We ran r2SCAN+SOC on the (100) surface of Ag8Cu in P-1 (9.4 Å film) and found that its DOS within ~0.2 eV of EF is 0.265 states/eV per atom. When a (001)-oriented AgAl surface in Fd-3m, cubic (t_film = 10.0 Å) is calculated with r2SCAN+D4 (remark: doubtful), the DOS within ~0.2 eV of EF is 0.365 states/eV per atom. We ran HSE06 hybrid DFT on a (110)-oriented Ta4Rh5In surface in P4/mmm, tetragonal (t_film = 8.1 Å) and found that its DOS within ~0.2 eV of EF is 0.618 states/eV per atom. When a (10-10)-oriented Sc3IrRh2Sn3 surface in P-62m, hexagonal (t_film = 6.4 Å) is calculated with r2SCAN+SOC, the DOS within ~0.2 eV of EF is 0.708 states/eV per atom. We ran AM05 on the (110) surface of AuAg in Pmma (12.2 Å film) and found that its DOS within ~0.2 eV of EF is 0.287 states/eV per atom. When the (001) surface of FeCo5Ga6 in Immm (12.0 Å film) is calculated with HSE06 hybrid DFT, the DOS within ~0.2 eV of EF is 0.265 states/eV per atom. We ran BEEF-vdW on a (001)-oriented HfCrAl4 surface in Pmma, orthorhombic (t_film = 19.7 Å) and found that its DOS within ~0.2 eV of EF is 0.557 states/eV per atom, its spin polarisation in the vicinity of the Fermi level is -22.58 % and its highest spin magnetic moment among all atomic sites is 2.846 Bohr magnetons. When a (100)-oriented PtPd6Au2 surface in C2/m, monoclinic (t_film = 12.5 Å) is calculated with DFT-LDA, the DOS within ~0.2 eV of EF is 1.673 states/eV per atom. We ran WC on a (010)-oriented FePdSb4 surface in P21/c, monoclinic (t_film = 6.4 Å) (remark: doubtful: the cells may differ in a second way, such as a distortion that only some of them made, so their differences needn't come from the stated change) and found that its DOS within ~0.2 eV of EF is 0.600 states/eV per atom. We ran SG4 on a (001)-oriented Zr3NbN3 surface in Cmcm, orthorhombic (t_film = 11.5 Å) and found that its DOS within ~0.2 eV of EF is 0.557 states/eV per atom. When a (010)-oriented TiWNi2Si2 surface in P21/m, monoclinic (t_film = 3.6 Å) is calculated with DFT (PBEsol), the DOS within ~0.2 eV of EF is 0.943 states/eV per atom. We ran DFT (PBEsol) on a (100)-oriented Ir8Rh surface in I4/mmm, tetragonal (t_film = 4.1 Å) and found that its DOS within ~0.2 eV of EF is 1.874 states/eV per atom. We ran r2SCAN meta-GGA on a (110)-oriented Mg4In3 surface in Immm, orthorhombic (t_film = 7.8 Å) (remark: doubtful) and found that its DOS within ~0.2 eV of EF is 0.343 states/eV per atom. When the (100) surface of MnFe2Ni3 in P4/nmm (3.5 Å film) is calculated with HSE06 hybrid DFT, the DOS within ~0.2 eV of EF is 0.206 states/eV per atom and the highest spin magnetic moment among all atomic sites is 4.289 Bohr magnetons. We ran MVS on a (100)-oriented V5Si surface in Cmmm, orthorhombic (t_film = 8.1 Å) and found that its DOS within ~0.2 eV of EF is 0.835 states/eV per atom. We ran HSE06 hybrid DFT on Au2Cu2SnSb in I4mm, tetragonal and found that its DOS within ~0.2 eV of EF is 0.254 states/eV per atom. We ran r2SCAN+SOC on a (001)-oriented Ca3Au9Sn2 surface in C2/m, monoclinic (t_film = 13.4 Å) (remark: doubtful) and found that its DOS within ~0.2 eV of EF is 0.378 states/eV per atom. We ran HISS on the (11-20) surface of Ti2NbMoC4 in R-3m (4.6 Å film) and found that its DOS within ~0.2 eV of EF is 0.252 states/eV per atom. When the (001) surface of Y6Ru5Ag in Immm (21.5 Å film) is calculated with r2SCAN meta-GGA, the DOS within ~0.2 eV of EF is 0.622 states/eV per atom. When a (110)-oriented Heusler HfPd2Sn surface in Fm-3m, cubic (t_film = 11.5 Å) is calculated with HISS, the DOS within ~0.2 eV of EF is 0.351 states/eV per atom. We ran DFT (PBEsol) on a (100)-oriented slab of ScPd5Ag2 (~8 Å thick ({110} of the parent tetragonal lattice), outermost Ag replaced by Zn) and found that its DOS within ~0.2 eV of EF is 0.360 states/eV per atom. We ran HSE06 hybrid DFT on a (100)-oriented dicalcium cuprate surface in Immm, orthorhombic (t_film = 6.5 Å) and found that its DOS within ~0.2 eV of EF is 0.218 states/eV per atom. When the (100) surface of ScZnSn in Pnma (13.3 Å film) is calculated with HSEsol, the DOS within ~0.2 eV of EF is 0.410 states/eV per atom. We ran r2SCAN meta-GGA on a (100)-oriented Ca2Pt2In surface in C2/c, monoclinic (t_film = 14.5 Å) and found that its DOS within ~0.2 eV of EF is 0.461 states/eV per atom.